When the band of the Si-O stretch of O bonded to Hf and Si (mixed with the antisymmetric Hf-O stretch of O bonded to Hf and Si; the lower in wavenumber of 2 such; one mode per cell) at the reacting site after the step (O)2HfCl2* + H2O → (O)2HfCl(OH)* + HCl (earlier: HfCl4 binds at O-H and loses Cl as HCl, then the grafted group loses Cl as HCl to another O-H) on a-SiO2 terminated by OH at an areal density of 4.1 nm⁻² (A_cell = 1.5 nm²) is calculated with r2SCAN+rVV10 (remark: not checked against measurements; one small patch, and a learned potential made the glass; the product may have lower forms), the infrared intensity (per cell, field normal to the surface) is 66 km/mol.